Simulation summary

r²SCAN run on tetragonal Nb3Au2 intermetallic (I4/mmm, No. 139) finished: theoretical band gap = 0.0 eV
HSE06 run on rhombohedral GeSn3S7Se (R3m, No. 160), fixed HfSn3S7Se cell finished: theoretical band gap = 1.5 eV
PBEsol run on trigonal cesium lithium tungsten oxide Cs2Li4WO6 (P-3m1, No. 164) finished: theoretical band gap = 3.1 eV
PBEsol run on cubic Cd3In intermetallic (Pm-3m, No. 221), (001) in-plane biaxial strain of +1.6% finished: theoretical band gap = 0.0 eV
evGW@r2SCAN run on orthorhombic strontium gallium selenide Sr2Ga2Se5 (Ima2, No. 46) finished: theoretical band gap = 1.2 eV
PBEsol+DMFT run on Ba2Fe2O7 (Fd-3m), on the lattice of Ba2Ru2O7 finished: theoretical band gap = 0.0 eV
CAM-B3LYP run on CaFeSb2O6 (R3), on the lattice of CaFeBi2O6 finished: theoretical band gap = 5.4 eV
r²SCAN run on monoclinic PdAuAg2Sn6 intermetallic (P2, No. 3) finished: theoretical band gap = 0.0 eV